Computed values

Calculations on the molybdenum cobalt nitride Mo3Co2N (space group P4_132, No. 213) with r2SCAN meta-GGA yield an intermediate principal plasma energy normalized to the largest of 1, a planar-surface αs of 36 %, a luminous transmittance in daylight (200 nm film) of 0.00 %, a plasmonic quality factor −ε1/ε2 at 555 nm of 0.09, a reflectivity R(λ = 555 nm) of 63 % and a reflectance difference between polarizations at 555 nm of 0 points. Calculations on intermetallic MnCo2Ga3 (space group P4/mmm, No. 123) with r2SCAN meta-GGA yield a theoretical band gap of 0.00 eV. With r2SCAN meta-GGA, we obtain for ScNiCu (space group Pnma) a majority-minus-minority spin polarisation of the current of 0.00 %, a minimum plasma frequency over all directions of 3.11 eV, a plasma frequency maximized over polarization directions of 4.76 eV, a bulk resistivity times mean free path, ρ0λ of 13.0 10⁻¹⁶ Ω m², a resistivity × electron MFP, best axis of 9.5 10⁻¹⁶ Ω m² and a worst-axis ρλ product of 19.3 10⁻¹⁶ Ω m². Calculations on the lanthanum indium telluride La2InTe (space group Cmcm, No. 63) with r2SCAN meta-GGA yield a mean free path above which phonons carry half of the heat at 300 K (Boltzmann transport, r²SCAN) of 29.2 nm and a 4ph scattering rate Γ_4ph normalised by the total rate for heat-carrying modes at 300 K (BTE with r2SCAN force constants) of 14.7 %. Calculations on CaNb2O(P4O13)(P2O7) (space group C2/m) with DD-r²SCANH with spin-orbit coupling yield a minimum direct energy gap less the fundamental gap with the dielectric-dependent hybrid DD-r²SCANH of 0.00 eV. With AMSET (on r²SCAN's bands), we obtain for the cesium telluride Cs2Te (space group Pnma, No. 62) an electron mobility (μe) in the PD of 19.6 cm²/Vs and a photodiode hole mobility μh of 1.8 cm²/Vs. With phonons alone in r²SCAN, at 300 K, we obtain for Nb6GaC4 (space group Cmcm) a r2SCAN electron mean free path at 300 K of 4.1 nm. Calculations on Ta3GeC2 (space group P6_3/mmc, No. 194) with r2SCAN meta-GGA yield an rms electron velocity at the Fermi level of 5.59 10⁵ m/s, a Drude plasma frequency for E ∥ a of 4.84 eV, an unscreened plasma frequency along b of 4.84 eV and a c-axis plasma frequency of 4.60 eV.